We ran r2SCAN on orthorhombic BaHf₂N₃ (Immm, no. 71) and found that its DOS at EF is 0.26 per eV per atom.
We ran r2SCAN on YbPtP (P-6m2) and found that its DOS-weighted average of E − EF over occupied P 3p states is -4.03 eV.